DFT results

compound & space group & system & functional & result \\
\hline
Mg4ZnSe5 & #160 & - & r2SCAN+rVV10 & crystal density 3.67 g/cm3; E_compound − E_competing phases 26 meV/atom; atomisation energy per atom 3.56 eV per atom \\
TiWRe2 & Fm-3m & - & DFT-LDA & shear elastic modulus 158 GPa; elastic modulus 407 GPa \\
La3SbI3 & I4132 & (310) surface & r2SCAN meta-GGA & surface energy 0.4 J m⁻² \\
Fe2Al3 & I4/mmm & - & r2SCAN meta-GGA & V/N 12 Å3/atom \\
Ti4Fe2As3 & #38 & (131) facet & RPBE & ΔE_H (RPBE) -0.91 eV \\
CuPN2 & I-42d & - & the study of doping limits (r2SCAN, against HSE06's band edges) & E_CBM − E_pin for n-type doping 2.32 eV; E_pin(p-type) − E_VBM -1.36 eV \\
LiScTe2 & #164 & - & derived from HSE06, and from the study of doping limits (r2SCAN+rVV10, against HSE06's band edges) & separation of the n-type and p-type Fermi-level pinning energies 1.86 eV \\
Y2Ti3O9 & #62 & (001) facet & r2SCAN meta-GGA & surface energy 1.3 J m⁻² \\